{"formula": "klockmannite CuSe", "sg": "P63/mmc", "xc": "DFT-PBE", "D(E) averaged from about 0.4 eV below to about 0.4 eV above E_F [states/eV per atom]": 0.381}
{"formula": "Co2NiSi6", "sg": "Cmmm, orthorhombic", "xc": "DFT-PBE", "D(E) averaged from about 0.4 eV below to about 0.4 eV above E_F [states/eV per atom]": 0.271, "relative energy vs. I4/mmm ordering [meV atom⁻¹]": -3.017}